N$_2$O adsorbed on the (0001) face of ruthenium with an existing adlayer of 2.5 acac/nm², 1.59 nm² cell, acac: acetylacetonate by rev-vdW-DF2 -> shortest interfacial N–Ru bond, adsorbate N to surface Ru 2.00 Å, shortest interfacial O–Ru bond, adsorbate O to surface Ru 2.11 Å, N–N bond length in the adsorbate 1.35 Å, d(N–O) in the adsorbate 1.41 Å